Calculated properties

At the BEEF-vdW level, a substitutional W impurity at the vanadium site (W(V)) in Ti₃VC₂P₂ (P3m1) (1-in-4 replacement) shows a DOS near E_F (about ±0.4 eV) of 0.418 states/eV per atom. According to DFT-r2SCAN, β-molybdenum digermanide has a DOS near E_F (about ±0.2 eV) of 0.156 states/eV per atom and a mean carrier speed at the Fermi energy of 4.218 10⁵ m/s. According to SCAN+rVV10, a neutral As vacancy (next to 1 As, 2 Au and 1 Ni) in NiAu3As8 (R-3) (24-atom cell) has a DOS near E_F (about ±0.4 eV) of 0.408 states/eV per atom. According to r2SCAN+SOC, a neutral Ti-on-Sn antisite (TiSn) in Ti₂NbSn (P4/mmm) (32 atoms per supercell) has a DOS near E_F (about ±0.4 eV) of 0.935 states/eV per atom.